1. cubic RuAl (Pm-3m, cubic), freestanding 1.48-nm-thick (110)-oriented thin film, 7-atomic-layer-thick film: PBEsol on rescaled r2SCAN geometries (remark: functionals differ widely on its moments) N(E_F) 0.808 states/(eV atom)
2. Al5W (P6322), antisite disorder, long-range order parameter -0.01, where 1 is ordered and 0 random: DFT (PBEsol) (remark: a cell changed shape, which a film might not allow) N(E_F) 0.44 states/(eV atom), E − E_perfect per atom 0.151 eV/atom
3. MoP (P-6m2), free-standing 1.12 nm thick (10-10) film, 8 atomic layers, unlike faces with the top one P-terminated, with 9.7 Cl atoms/nm² adsorbed in an ordered layer on the top face: RPBE on rescaled r2SCAN geometries DOS at E_F per conductor atom 0.592 states/(eV atom)
4. cubic Nb (Im-3m, cubic), freestanding 1.17-nm-thick (110)-oriented thin film, 5-atomic-layer-thick film: PBEsol on rescaled r2SCAN geometries N(E_F) 1.31 states/(eV atom)
5. TiSi2 (Fddd), randomly placed Ge atoms on Si sites, 6.2 per 100 lattice sites, or 9% of the Si sites: r2SCAN on PBEsol geometries N(E_F) 0.35 states/(eV atom)
6. tetragonal CuAl2 (I4/mcm, tetragonal), vacancies created by randomly removing Cu atoms, 2.9 defects per 100 lattice sites, i.e. 9% of the Cu sublattice: LDA on PBEsol geometries N(E_F) 0.35 states/(eV atom)
7. orthorhombic ZrSi2 (Cmcm, orthorhombic), random distribution of Zr on the Si sublattice, 5.9 defects per 100 lattice sites, i.e. 9% of the Si sublattice: LDA on PBEsol geometries (remark: the lattice partly rebuilt itself on relaxing) N(E_F) 0.34 states/(eV atom)
8. WC (P-6m2), free-standing 1.09 nm diameter [2-1-10] nanowire, 26 atoms per repeat, as W13C13: PBEsol + non-self-consistent spin-orbit coupling on rescaled r2SCAN geometries (remark: functionals differ widely on its moments; its moments gain little, and may vanish with more k-points; run without spin, though it may be magnetic) N(E_F) 0.456 states/(eV atom)
9. cubic W (Im-3m, cubic), freestanding [100]-oriented nanowire, 0.76 nm in diameter,, 9 atoms/cell: PBEsol + non-self-consistent spin-orbit coupling on rescaled r2SCAN geometries N(E_F) 1.32 states/(eV atom)
10. orthorhombic PtSi (Pnma, orthorhombic), freestanding 0.54-nm-thick (010)-oriented thin film, 3-atomic-layer-thick film: PBEsol + non-self-consistent spin-orbit coupling on rescaled r2SCAN geometries N(E_F) 0.392 states/(eV atom)
11. tetragonal WSi2 (I4/mmm, tetragonal), random distribution of interstitial carbon, concentration of 3.2 per 100 host sites: DFT (PBEsol) (remark: the interstitials may not be on their most stable site) N(E_F) 0.12 states/(eV atom)
12. cubic NiSi2 (Fm-3m, cubic), freestanding 0.72-nm-thick (100)-oriented thin film, atomic layers: 5, termination: Si on both faces: PBEsol on rescaled r2SCAN geometries N(E_F) 0.343 states/(eV atom)